Computed values

DFT (PBEsol) predicts that Nb randomly substituted for Sc in scandium trialuminide in No. 221 (concentration 23% on the scandium sublattice, 5.8 per 100 sites overall) has a root mean square deviation (RMSD) of atomic positions from the lattice sites of 0.02 Å and an ε_max, largest principal strain against the volume-matched perfect crystal, in any cell, ±2 pp of 0.1 %.